{"compound": "beta-gallia", "system": "point defect V_O, 4-fold Ga-coordinated O site, mean distance 2.01 Å, total magnetic moment 0 μB for q = +2 and 1 μB for q = +1, metastable configuration for q = +1", "method": "HISS + one-dimensional multiphonon theory with HSE06 coupling", "remark": "one charge is never the lowest (negative U); from an extrapolated curve; near or past the s-wave limit, so it only shows fast capture; such values missed their lab check badly, and real capture can be far faster", "direct MPE electron capture cross section at room temperature (initial charge +2) [cm²]": 5.3e-12}
{"compound": "cubic boron monophosphide", "space_group": "No. 216", "system": "anti-phase boundary on the (112) plane, averaged over two nonequivalent interfaces", "method": "r2SCAN", "dilatation normal to the fault plane [Å]": 0.007}
{"compound": "amorphous In-Ga oxide (In:Ga = 1:1)", "system": "O atom (bonded to 1 In and 2 Ga; 3.14 Å from the defect) at interstitial H (charge -1; as H on metal; nearest metals Ga at 1.6 Å, Ga at 2.5 Å, Ga at 2.5 Å, In at 2.9 Å and Ga at 3.2 Å)", "method": "HSE06 on r2SCAN geometries", "remark": "such values missed their lab check; a learned potential made the glass; usually not the lowest form at this charge", "electric quadrupole coupling constant C_Q of the O-17 nucleus [MHz]": 6.27}
{"compound": "adsorbed Ru cluster of size n = 5 on Ru(0001)", "system": "most stable structure located, not reacted with the substrate", "method": "PBEsol", "remark": "the same calculation in r2SCAN+rVV10 missed its lab check", "average adatom–adatom binding energy per atom of the cluster, isolated-adatom reference (positive = attractive) [eV]": 0.57, "energy per atom above the bulk-metal reference [eV]": 0.95, "E_b/n relative to isolated gas-phase atoms (positive = bound) [eV]": 6.82, "fragmentation energy into adsorbed clusters of 3 and 2 atoms [eV]": 1.30}
{"compound": "tetragonal niobium monophosphide", "space_group": "No. 109", "system": "isolated [110] wire in vacuum, 1.25 nm in diameter,, 36 atoms per unit cell, composition Nb₁₈P₁₈", "method": "PBEsol on rescaled r2SCAN geometries", "remark": "partly reconstructed from the ideal cut; functionals differ widely on its moments; its moments gain little, and may vanish with more k-points", "highest atom-resolved magnetic moment [Bohr magnetons]": 0.00}
{"compound": "AlH2Cp adsorbed on Al-terminated Al3Ti(110)", "method": "rev-vdW-DF2", "shortest Al(adsorbate)–Al(surface) bond length [Å]": 2.62, "minimum adsorbate–surface Al–Ti distance [Å]": 2.64, "minimum adsorbate–surface H–Al distance [Å]": 1.76, "length of the Al–C bond in the adsorbed state [Å]": 2.13, "longest C-C bond length in the adsorbate [Å]": 1.44, "length of the Al–H bond in the adsorbed state [Å]": 1.80}
{"compound": "pair of neutral Al and Ir atoms in vacuum", "system": "lowest-energy electronic solution found", "method": "scalar-relativistic r2SCAN", "energy of the second-lowest electron configuration found relative to the lowest at r = 1.4 Å [eV]": 0.90, "energy of the second-lowest electron configuration found relative to the lowest at r = 1.5 Å [eV]": 0.25, "energy of the second-lowest electron configuration found relative to the lowest at r = 1.6 Å [eV]": 0.25, "energy of the second-lowest electron configuration found relative to the lowest at r = 1.8 Å [eV]": 0.83}
{"compound": "gas-phase reaction As(NEt2)3 → AsH(NEt2)2 + EtN=CHMe", "method": "r2SCAN-D4//PBE0-D3(BJ)", "remark": "not checked against measurements", "ΔH‡ (298 K), one step [kJ/mol]": 276.0}
{"compound": "pair of neutral Kr and Mo atoms in vacuum", "system": "lowest potential curve found, separated-atom asymptote set to zero", "method": "scalar-relativistic Hartree-Fock", "remark": "not checked against measurements", "E_int at R = 2.2 Å [eV]": 3.032, "E_int at R = 2.4 Å [eV]": 1.679, "E_int at R = 2.6 Å [eV]": 0.987, "E_int at R = 2.8 Å [eV]": 0.614, "E_int at R = 3 Å [eV]": 0.399, "E_int at R = 3.25 Å [eV]": 0.240}
{"compound": "S substituting for Si at the Σ3 (112)[1-10] symmetric tilt grain boundary in fluorite CoSi2", "system": "solute coverage of 2.89 nm⁻²", "method": "PBEsol + Landauer transport", "remark": "the same calculation in r2SCAN missed its lab check on pure metals' clean boundaries; the solute changed the boundary's structure; may not be converged", "increase in resistance-area product over the clean boundary [fΩ m²]": -0.29, "area-specific resistance [fΩ m²]": 1.32, "mean electron reflection probability [%]": 51.9, "Landauer conductance per unit cross-sectional area [×10¹⁵ S/m²]": 0.3938}
{"compound": "α-aluminium oxide", "system": "point defect Ca_Al, lowest-energy configuration for each charge state", "method": "HSE06", "remark": "the supercell may bias an open shell's anisotropy; not checked against measurements", "formation energy relative to the unstrained crystal at -1.5% hydrostatic volume strain, defect charge 0 [meV]": 310, "formation energy relative to the unstrained crystal at +1.5% hydrostatic volume strain, defect charge 0 [meV]": -307, "change in defect formation energy at -2% biaxial strain in the (001) plane for charge state 0 [meV]": 709, "change in defect formation energy at +2% biaxial strain in the (001) plane for charge state 0 [meV]": -704, "change in defect formation energy at -1% strain under uniaxial stress along [100] for charge state 0, most favorable orientation [meV]": 102, "change in defect formation energy at +1% strain under uniaxial stress along [100] for charge state 0, most favorable orientation [meV]": -158}
{"compound": "reaction AlH3(N(CH3)3)* → AlH2(N(CH3)3)* + H* on Al-terminated θ-CuAl2(001) precovered with 2.2 dmap per nm²", "system": "1.83 nm² cell, dmap: 1-dimethylamino-2-propoxide", "method": "r2SCAN+rVV10//rev-vdW-DF2", "remark": "the same calculation in rev-vdW-DF2 missed its lab check on clean surfaces' barriers; the saddle has no imaginary mode on a rigid slab; the surface itself rearranges; the clean surface's cell may differ in width", "change in transition-state energy from the clean surface, with both energies relative to the gas [eV]": 0.81}
{"compound": "GeH₄ adsorbed on fluorinated monoclinic HfO₂(001) with 7.6 bridging F per nm²", "system": "molecular adsorption, coverage 0.95 nm⁻²", "method": "r2SCAN+rVV10", "remark": "one of several forms of this termination; the surface is metastable, as it has a lower form", "shortest H-Hf bond length between adsorbate and surface [Å]": 2.29, "largest change in d(Ge–H) from the free to the adsorbed molecule [Å]": 0.020}
{"compound": "the aqueous oxidation of the Ge-H bond of Ge(GeH3)(OH)2-H (a cluster model of germanium) by HO2⁻", "system": "3 further explicit waters, etchant at 1 mol/L, multistep oxidation", "method": "r2SCAN-D4/SMD//B3LYP-D4", "remark": "this method missed its lab check; the change with temperature is unreliable; ωB97M-V's barriers for Ge and SiGe are far above those from measured etch rates", "per-bond log10 TST rate (rate in s⁻¹) for 1 M etchant at T = 80 °C": 2.7}
{"compound": "underdense amorphous InGaZnO₄ of density 5.53 g/cm³", "system": "In atom (bonded to 5 O at 2.06 to 2.24 Å), defect-free, melt-quenched sample 6", "method": "LAK on r2SCAN geometries", "remark": "such values missed their lab check, which had only other elements; a learned potential made the glass", "quadrupole coupling constant C_Q of ¹¹⁵In [MHz]": 174}
{"compound": "gas-phase reaction CuCp2 + H2O → CuCp(OH) + CpH", "method": "r2SCAN-D4//PBE0-D3(BJ)", "remark": "not checked against measurements", "ΔrH(298 K) [kJ/mol]": 61.8}